Formula; Symmetry; System; Functional; Result; experiment
triclinic Ba4BiSb3O10; P1; -; DFT (PBEsol); "average high-frequency dielectric constant 5.222; long-wavelength index of refraction (isotropic average) 2.285"; -
hexagonal diamond Si; P6_3/mmc; +1.5% biaxial strain in the (10-10) plane; B3LYP; computed direct gap E_g,dir 2.251 eV; unstrained Si (Fd-3m): smallest direct gap 3.3 eV (approximate direct optical transition threshold)
Ba2CuIn; Fm-3m; -; DFT-LDA; "DOS near E_F (about ±0.2 eV) 0.834 states/eV per atom; average Fermi velocity 4.231 10⁵ m/s"; -
tetragonal HgGa2Se4; P-42m; -; revTPSS; E_f -0.47 eV per atom; -